PBEsol predicts that ordered In0.5Ga0.5As in P3m1 has a volume of 25 Å³/atom.

MS1 predicts that CsLiHgSe2 in I-4m2 has a hole mass (harmonic mean over directions) of 0.492 m_e.

MACE-MPA-0 (machine-learned potential) gives Mo6IrCu in Pm-3 a formation energy of 0.0 eV/atom.

r²SCAN gives ordered Mg0.25Hg0.5Zn0.25Te in I-42m a formation energy of -0.5 eV/atom.